Simulation summary

With DFT-r2SCAN, we obtain for Bi_{Sb} (site 3 of 4) in La4Ni3Sb8 in P-4m2, tetragonal (x_Bi = 6.25%) a cell length a of 4.433 Å, a c-axis lattice parameter of 19.98 Å, a mean dopant-site bond length (CN = 2) of 2.580 Å and a per-atom volume change ΔV/V0 of 0.299 %.
With BEEF-vdW, we obtain for Ti5C2N3 in Immm an electronic density of states near the Fermi level (within about 0.4 eV) of 0.368 states/eV per atom.
Calculations on a Sc2Ta3C4(001) slab in C2/m, monoclinic (13.7 Å thick film) with optB88-vdW (remark: doubtful: it includes the strain energy of another functional's geometry) yield an E_surf of 1.85 J/m2.
With vdW-DF2, we obtain for N_{i}^0 in CaNi8 in I4/mmm, tetragonal (27-atom host supercell) an electronic density of states near the Fermi level (within about 0.4 eV) of 1.551 states/eV per atom, a spin polarization near EF of -32.15 %, a cell spin magnetic moment of 7.172 μ_B and a maximum atom-resolved spin moment of 0.438 μ_B.